Relaxed structures from a DFT study of aniline adsorbed on α-cristobalite SiO2(101) with 4.9 OCH3 per nm²

They can include metastable forms and reference structures, such as a clean host or a free molecule. Learned potentials proposed many of the starting structures, and made any amorphous part.

A slab (C14H39NO64Si32), relaxed in r2SCAN+rVV10 with the first 40 atoms held:
150
Lattice="12.8567 0 0 -2.0524 12.6918 0 0 0 31" pbc="T T F"
H 7.08 2.814 5
H 3.353 5.987 5
H -0.375 9.16 5
H 8.755 12.333 5
H 1.73 0.184 5.474
H 10.859 3.357 5.474
H 7.132 6.53 5.474
H 3.405 9.703 5.474
O 5.86 1.102 6.332
O 2.133 4.275 6.332
O 11.262 7.448 6.332
O 7.535 10.621 6.332
Si 6.589 2.542 6.355
Si 2.862 5.715 6.355
Si -0.866 8.888 6.355
Si 8.264 12.061 6.355
Si 2.254 0.294 6.843
O 9.267 0.518 6.773
Si 11.383 3.467 6.843
O 5.539 3.691 6.773
Si 7.656 6.64 6.843
O 1.812 6.864 6.773
Si 3.929 9.813 6.843
O 10.941 10.037 6.773
O 0 2.816 6.898
O 9.129 5.989 6.898
O 5.402 9.162 6.898
O 1.675 12.335 6.898
Si 5.232 0.017 7.345
O 2.383 1.84 7.29
Si 1.505 3.19 7.345
O 11.512 5.013 7.29
Si 10.634 6.363 7.345
O 7.785 8.186 7.29
Si 6.907 9.536 7.345
O 4.058 11.358 7.29
O 7.806 2.577 7.414
O 4.078 5.75 7.414
O 0.351 8.923 7.414
O 9.48 12.096 7.414
Si 9.104 1.719 7.843
Si 5.377 4.891 7.847
Si 1.649 8.062 7.838
Si 10.782 11.239 7.849
O 10.407 2.674 7.866
O 6.679 5.849 7.864
O 2.95 9.02 7.865
O -0.774 12.196 7.863
O 5.25 0.635 8.84
O 1.519 3.847 8.818
O 10.654 7 8.831
O 6.941 10.179 8.827
O 8.897 1.12 9.327
O 5.194 4.297 9.336
O 1.443 7.423 9.303
O 10.623 10.655 9.346
Si 4.673 0.459 10.337
O 0.19 2.194 10.327
Si 0.952 3.62 10.31
O 9.293 5.365 10.344
Si 10.078 6.778 10.321
O 5.557 8.539 10.306
Si 6.349 9.946 10.307
O 1.818 11.751 10.417
O 3.688 1.676 10.699
O -0.076 4.8 10.706
O 9.068 7.975 10.707
O 5.334 11.144 10.684
Si 9.513 1.311 10.808
Si 5.782 4.496 10.83
Si 2.056 7.638 10.779
O 10.98 0.649 10.903
O 3.518 6.966 10.906
Si -1.666 10.851 10.85
O 7.245 3.825 10.964
O -0.204 10.19 11.031
O 2.218 9.215 11.079
O 9.657 2.874 11.187
O 5.942 6.066 11.19
O -1.532 12.414 11.241
Si 12.485 1.068 11.336
Si 8.769 4.215 11.346
Si 5.028 7.391 11.307
O 5.895 0.484 11.403
O 2.174 3.698 11.356
O 11.288 6.823 11.391
O 7.544 9.979 11.393
Si 1.341 10.54 11.364
O 8.517 0.569 11.846
Si 3.457 2.832 11.822
Si -0.257 5.979 11.805
O 1.052 6.94 11.834
Si 8.862 9.145 11.81
Si 5.151 12.313 11.787
O 4.774 3.785 11.868
O 10.161 10.113 11.853
O 12.547 1.69 12.825
O 5.119 7.992 12.811
O 8.909 4.769 12.862
O 1.587 10.949 12.921
O 3.116 2.263 13.279
O -0.521 5.425 13.299
O 8.589 8.579 13.298
O 4.861 11.733 13.272
H 3.011 9.577 13.581
H 10.3 3.489 13.733
H 0.738 3.808 13.68
H 9.79 6.933 13.72
H 6.064 10.101 13.738
H 3.817 1.768 13.787
H 6.575 1.773 13.848
H 6.286 6.691 13.931
H 1.318 9.14 13.937
C 2.032 9.967 13.867
H -1.887 12.628 13.854
C -0.061 0.99 14.038
C 9.36 3.992 13.967
H 4.528 6.406 14.033
C 5.306 7.172 13.962
H 5.037 0.065 14.135
C 0.479 4.784 14.091
H 1.382 5.399 14.148
C 9.59 7.939 14.09
H 10.52 8.515 14.084
C 5.843 11.107 14.098
H 6.766 11.694 14.117
H 8.609 3.249 14.25
H 0.795 1.448 14.535
N 4.924 0.884 14.726
H 11.915 1.059 14.68
H 0.645 12.236 14.739
C 6.158 1.641 14.846
H 9.522 4.672 14.804
H 5.251 7.817 14.84
H 2.102 10.452 14.84
H 0.072 4.657 15.094
H 9.213 7.883 15.111
H 5.434 11.051 15.108
H 5.941 2.629 15.255
H 6.908 1.152 15.48
C 0.915 12.593 15.727
C 4.154 0.63 15.877
H -0.82 11.792 16.681
C 0.094 12.36 16.816
C 4.483 1.138 17.134
H 5.391 1.708 17.275
C 2.476 0.171 18.073
C 3.642 0.908 18.219
H -0.224 12.685 18.922
H 3.912 1.308 19.189

A slab (C8H32O64Si32), relaxed in r2SCAN+rVV10 with the first 40 atoms held:
136
Lattice="12.8567 0 0 -2.0524 12.6918 0 0 0 27" pbc="T T F"
H 7.08 2.814 5
H 3.353 5.987 5
H -0.375 9.16 5
H 8.755 12.333 5
H 1.73 0.184 5.474
H 10.859 3.357 5.474
H 7.132 6.53 5.474
H 3.405 9.703 5.474
O 5.86 1.102 6.332
O 2.133 4.275 6.332
O 11.262 7.448 6.332
O 7.535 10.621 6.332
Si 6.589 2.542 6.355
Si 2.862 5.715 6.355
Si -0.866 8.888 6.355
Si 8.264 12.061 6.355
Si 2.254 0.294 6.843
O 9.267 0.518 6.773
Si 11.383 3.467 6.843
O 5.539 3.691 6.773
Si 7.656 6.64 6.843
O 1.812 6.864 6.773
Si 3.929 9.813 6.843
O 10.941 10.037 6.773
O 0 2.816 6.898
O 9.129 5.989 6.898
O 5.402 9.162 6.898
O 1.675 12.335 6.898
Si 5.232 0.017 7.345
O 2.383 1.84 7.29
Si 1.505 3.19 7.345
O 11.512 5.013 7.29
Si 10.634 6.363 7.345
O 7.785 8.186 7.29
Si 6.907 9.536 7.345
O 4.058 11.358 7.29
O 7.806 2.577 7.414
O 4.078 5.75 7.414
O 0.351 8.923 7.414
O 9.48 12.096 7.414
Si 9.105 1.719 7.841
Si 5.376 4.89 7.843
Si 1.65 8.064 7.846
Si 10.776 11.237 7.841
O 10.407 2.675 7.865
O 6.678 5.847 7.865
O 2.952 9.022 7.865
O -0.774 12.189 7.867
O 5.27 0.642 8.837
O 1.539 3.83 8.828
O 10.673 7.003 8.828
O 6.922 10.166 8.837
O 8.916 1.11 9.32
O 5.182 4.267 9.318
O 1.467 7.471 9.336
O 10.55 10.636 9.32
Si 4.735 0.38 10.337
O 0.242 2.125 10.306
Si 0.989 3.557 10.319
O 9.329 5.326 10.298
Si 10.108 6.74 10.315
O 5.616 8.492 10.349
Si 6.385 9.912 10.34
O 1.934 11.638 10.341
O -0.048 4.714 10.745
O 9.088 7.915 10.731
Si 9.55 1.296 10.795
O 3.695 1.54 10.757
Si 5.814 4.433 10.796
Si 2.074 7.622 10.828
O -0.198 10.112 10.82
Si -1.665 10.789 10.791
O 5.362 11.081 10.78
O 11.011 0.615 10.879
O 7.282 3.766 10.88
O 3.547 6.973 10.923
O 9.712 2.859 11.17
O 5.961 5.995 11.173
O -1.501 12.341 11.209
Si 12.524 1 11.307
Si 8.792 4.181 11.296
Si 5.073 7.335 11.333
O 2.19 9.178 11.262
Si 1.291 10.521 11.3
O 5.946 0.42 11.404
O 2.212 3.6 11.374
O 11.323 6.763 11.38
O 7.615 9.956 11.385
O 8.556 0.58 11.838
Si 3.507 2.749 11.819
O 4.83 3.687 11.837
Si -0.237 5.912 11.819
O 1.084 6.851 11.843
Si 8.905 9.098 11.823
O 10.233 10.033 11.848
Si 5.222 12.293 11.849
O -0.243 1.598 12.81
O 8.88 4.761 12.806
O 1.266 11.141 12.801
O 5.194 7.864 12.856
H 3.903 10.124 13.136
O 3.22 2.23 13.322
O -0.52 5.38 13.318
O 8.635 8.545 13.314
O 5.131 11.802 13.379
H 0.65 3.706 13.721
H 9.776 6.852 13.717
H 4.282 0.499 13.754
H 6.553 6.574 13.757
H -0.327 10.194 13.75
H 0.942 0.317 13.93
H 10.127 3.475 13.858
C 9.144 3.945 13.944
C 0.736 10.407 13.898
C 4.31 10.774 13.912
C -0.042 0.791 13.965
H 5.167 2.017 14.046
C 5.594 7.056 13.957
H 1.272 9.463 14.036
H 12.042 0.021 14.051
C 4.189 1.531 14.101
H 8.382 3.169 14.059
C 0.466 4.711 14.104
H 1.406 5.27 14.111
C 9.616 7.864 14.093
H 10.569 8.402 14.082
H 4.841 6.292 14.174
H 3.487 11.22 14.474
H 4.919 10.165 14.581
H -0.093 1.443 14.837
H 9.131 4.59 14.822
H 5.701 7.709 14.823
H 0.852 11.015 14.796
H 3.847 1.537 15.136
H 0.084 4.646 15.123
H 9.248 7.818 15.118

A slab (C8H32O64Si32), relaxed in r2SCAN+rVV10 with the first 40 atoms held:
136
Lattice="12.8567 0 0 -2.0524 12.6918 0 0 0 27" pbc="T T F"
H 7.08 2.814 5
H 3.353 5.987 5
H -0.375 9.16 5
H 8.755 12.333 5
H 1.73 0.184 5.474
H 10.859 3.357 5.474
H 7.132 6.53 5.474
H 3.405 9.703 5.474
O 5.86 1.102 6.332
O 2.133 4.275 6.332
O 11.262 7.448 6.332
O 7.535 10.621 6.332
Si 6.589 2.542 6.355
Si 2.862 5.715 6.355
Si -0.866 8.888 6.355
Si 8.264 12.061 6.355
Si 2.254 0.294 6.843
O 9.267 0.518 6.773
Si 11.383 3.467 6.843
O 5.539 3.691 6.773
Si 7.656 6.64 6.843
O 1.812 6.864 6.773
Si 3.929 9.813 6.843
O 10.941 10.037 6.773
O 0 2.816 6.898
O 9.129 5.989 6.898
O 5.402 9.162 6.898
O 1.675 12.335 6.898
Si 5.232 0.017 7.345
O 2.383 1.84 7.29
Si 1.505 3.19 7.345
O 11.512 5.013 7.29
Si 10.634 6.363 7.345
O 7.785 8.186 7.29
Si 6.907 9.536 7.345
O 4.058 11.358 7.29
O 7.806 2.577 7.414
O 4.078 5.75 7.414
O 0.351 8.923 7.414
O 9.48 12.096 7.414
Si 9.104 1.718 7.844
Si 5.377 4.891 7.844
Si 1.65 8.064 7.844
Si 10.779 11.237 7.844
O 10.407 2.675 7.865
O 6.679 5.847 7.865
O 2.952 9.021 7.865
O -0.775 12.193 7.865
O 5.26 0.653 8.831
O 1.532 3.826 8.831
O 10.661 7 8.83
O 6.934 10.173 8.83
O 8.911 1.116 9.328
O 5.181 4.288 9.327
O 1.457 7.461 9.328
O 10.584 10.634 9.327
Si 4.689 0.406 10.319
O 0.188 2.161 10.32
Si 0.963 3.579 10.319
O 9.318 5.333 10.318
Si 10.091 6.752 10.319
O 5.589 8.506 10.318
Si 6.364 9.925 10.319
O 1.862 11.68 10.319
O 3.67 1.588 10.724
O -0.057 4.76 10.724
O 9.071 7.932 10.725
O 5.344 11.106 10.724
Si 9.518 1.292 10.815
Si 5.791 4.464 10.813
Si 2.064 7.638 10.815
Si -1.664 10.81 10.814
O 10.984 0.625 10.921
O 7.256 3.795 10.916
O 3.53 6.971 10.923
O -0.199 10.142 10.918
O 9.666 2.854 11.203
O 5.94 6.026 11.199
O 2.212 9.201 11.202
O -1.516 12.372 11.2
Si 12.501 1.022 11.324
Si 8.772 4.195 11.322
Si 5.048 7.368 11.323
Si 1.317 10.541 11.322
O 5.901 0.443 11.387
O 2.174 3.617 11.387
O 11.303 6.79 11.387
O 7.576 9.962 11.387
O 8.52 0.55 11.844
Si 3.48 2.772 11.814
O 4.793 3.723 11.844
Si -0.248 5.945 11.814
O 1.065 6.897 11.844
Si 8.881 9.118 11.814
O 10.195 10.068 11.844
Si 5.154 12.291 11.814
O -0.244 1.605 12.831
O 8.877 4.783 12.828
O 5.163 7.953 12.83
O 1.424 11.126 12.83
O 3.204 2.223 13.308
O -0.524 5.396 13.308
O 8.605 8.569 13.308
O 4.879 11.741 13.308
H 4.378 0.556 13.724
H 0.65 3.728 13.722
H 9.783 6.904 13.721
H 6.06 10.078 13.719
H 6.391 6.61 13.834
H 0.993 0.284 13.851
H 10.097 3.464 13.871
H 2.684 9.843 13.869
C 0.037 0.799 13.97
C 9.137 3.976 13.972
C 5.452 7.152 13.971
C 1.706 10.318 13.968
H 12.102 0.062 14.135
C 4.196 1.565 14.096
H 5.135 2.125 14.089
H 8.344 3.237 14.12
C 0.467 4.737 14.095
H 1.407 5.297 14.089
C 9.595 7.911 14.096
H 10.533 8.474 14.096
H 0.94 9.548 14.105
C 5.872 11.085 14.095
H 6.809 11.65 14.093
H 4.645 6.439 14.163
H 0.094 1.459 14.836
H 9.175 4.636 14.839
H 5.549 7.82 14.827
H 1.713 10.97 14.842
H 3.821 1.514 15.118
H 0.092 4.684 15.118
H 9.217 7.853 15.117
H 5.495 11.027 15.117
